DFT results

Compound, Symmetry, Case, Theory, Remark, Result
InGa₂N₃, Imm2, at 5 gigapascals, GGA-PBEsol, -, computed bandgap energy 0.81 eV
Ni₂Ge, P6₃/mmc, -2% biaxial strain parallel to (0001), DFT-LDA, -, cell volume per atom 10.9 Å³/atom
IrNi, P4/mmm, lattice fixed to that of IrRh, HISS, -, net magnetization 1.07 Bohr magnetons per atom
Au₂In₃Sn, P-4m2, -, GGA-PBEsol, -, product of resistivity and electron mean free path along the c direction 14.75 10⁻¹⁶ Ω m²
Nb₃In, P4/mmm, -, vdW-DF3-opt1, doubtful, mean magnitude of the group velocity on the Fermi surface 3.213 10⁵ m/s
AuAgSb₄, P2/m, -, PET-OMAD-S (machine-learned potential), without LO-TO splitting, maximum zone-center phonon frequency (no LO-TO splitting) 133 cm^-1
HgPb2I4, C2/m, -, rev-vdW-DF2, -, harmonic average of the effective mass of holes over crystal directions 0.712 m_0; shear modulus (VRH average) 3.16 GPa; Young's modulus (Voigt–Reuss–Hill average) 8.06 GPa; isotropic Poisson ratio (VRH) 0.273; longitudinal wave velocity of the polycrystalline aggregate 1.370 km/s
ordered Ba₂GeSe₀.₅S₃.₅, P1, -, DFT-LDA, doubtful: it includes the strain energy of another functional's geometry, ΔHf -1.54 eV atom⁻¹
Ti3Pd3GeSi2, P-62m, -, r²SCAN, -, cell length a 6.444 angstrom; lattice parameter c 3.773 angstrom; density 7.241 g/cm3; mean NN distance 2.514 angstrom
BeZn₂Se₃, Imm2, -, GGA-PBEsol, -, cell volume per atom 20.4 Å³/atom
ordered AlP₀.₂As₀.₄Sb₀.₄, Imm2, -, PET-OMat-S (machine-learned potential), -, ΔHf -0.34 eV atom⁻¹
ordered Sn₀.₅Si₀.₁₂₅Ge₀.₃₇₅, Pmm2, -, mBEEF, -, N(E) within ~0.2 eV of EF 0.060 states/eV per atom
CaCuGa₂Si, Imm2, -, r²SCAN, -, cell volume per atom 17.6 Å³/atom
ordered Si₀.₂₅Ge₀.₇₅SSe, Imm2, -, r2SCAN+D3(BJ), -, density 3.724 g/cm3; mean NN distance 2.238 angstrom; cell length a 7.176 angstrom; unit-cell parameter b 8.356 angstrom; lattice parameter c 10.27 angstrom; average distance from Si to its 4 nearest neighbors 2.216 angstrom
ZnAl₂SnN₄, I-4, -, MACE-MPA-0+D3(BJ) (machine-learned potential), without LO-TO splitting, maximum zone-center phonon frequency (no LO-TO splitting) 686 cm^-1
La2Rh4NiPdB2, I4/mmm, +1.5% uniaxial strain along [001], MACE-MPA-0 (machine-learned potential), -, frequency of the lowest Γ-point optical mode (negative values denote imaginary frequencies) 15.89 cm^-1
Mg₄CuGa, I422, "biaxially strained by +3% in the (100) plane, cell otherwise fixed", r²SCAN, without LO-TO splitting, maximum zone-center phonon frequency (no LO-TO splitting) 254 cm^-1
Ti₂NbSi₂, P4/mbm, -1.5% strain applied along the [110] axis, HSE12s+SOC, -, computed bandgap energy 0.00 eV
ordered MgAl₁.₅Ga₀.₅O₄, R-3m, -, HSE, -, cell volume per atom 9.6 Å³/atom
Al4P3As, I-42m, +2.4% uniaxial strain along [001], DFT-LDA, -, computed bandgap energy 1.16 eV
Zn₇S₄Te₃, R3m, -, PET-OMat-S (machine-learned potential), -, elastic stiffness coefficient c44 22.61 GPa; isotropic Poisson ratio (VRH) 0.289; longitudinal wave velocity of the polycrystalline aggregate 4.287 km/s; transverse wave speed cT in a polycrystalline solid 2.336 km/s; Debye characteristic temperature from elastic data 268.9 K
4H-SiC, P63mc, +3% shear strain between [0001] and [1-100], DFT-LDA, -, frequency of the lowest Γ-point optical mode (negative values denote imaginary frequencies) 190.4 cm^-1
V2Cr2Mo, Amm2, -, GGA-PBEsol, -, ΔHf -0.07 eV atom⁻¹
LaY₃, P-6m2, lattice fixed to that of LaSc₃, GGA-PBEsol, -, N(E) within ~0.2 eV of EF 1.459 states/eV per atom; mean magnitude of the group velocity on the Fermi surface 2.815 10⁵ m/s; orientationally averaged unscreened plasma frequency 4.024 eV; in-plane Drude plasma frequency 3.860 eV; free-carrier plasma energy in the c direction 4.332 eV; direction-averaged ρλ 10.49 10⁻¹⁶ Ω m²